Computed values

iron titanium silicide Fe4TiSi3 (P4/mmm, No. 123), substitutional nitrogen impurity at the silicon site (site 3 of 3), 1 out of 12 by hybrid DFT (HSE06) → substitution energy 3.81 eV
zirconium titanium palladium oxide ZrTi2PdO (I4/mcm, No. 140), substitutional chlorine impurity at the oxygen site, 1 out of 6 by DFT-PBEsol → substitution energy 5.40 eV
Mg-La-Zn-In compound MgLa2Zn4In3 (C222, No. 21), substitutional gold impurity at the indium site (4-fold site), 1 out of 9 by DFT (r2SCAN) → substitution energy 0.07 eV
MgZn2SeTe2 (P3m1, No. 156), substitutional iodine impurity at the tellurium site (next to 3 Mg and 1 Zn), 1 out of 18 by hybrid DFT (HSE06) → substitution energy 0.97 eV
Ir-Rh-Ni-Al compound IrRhNi2Al4 (P4/mmm, No. 123), substitutional copper impurity at the nickel site, 1 out of 8 by DFT-PBEsol → substitution energy 0.81 eV
Y-Sc-Pd-In compound YSc2Pd4In (R-3m, No. 166), substitutional gadolinium impurity at the yttrium site, 1 out of 4 by DFT-PBEsol → substitution energy 0.17 eV
potassium lithium palladium chloride KLiPdCl6 (P312, No. 149), substitutional bromine impurity at the chlorine site, 1 out of 36 by DFT (r2SCAN) → substitution energy 0.26 eV
HfZr2C3 (I4/mmm), B substituting for C (next to 4 Hf and 2 Zr), 1 in 15 by r2SCAN+D3(BJ)-ATM → substitution energy 1.37 eV